| Formula | Space group | Functional | Net magnetic moment [μB per atom] |
|---|---|---|---|
| Cd6NiMn | P4/mmm | GGA-PBEsol | 0.4 |
| GaVF6 | P-1 | HSE | 0.2 |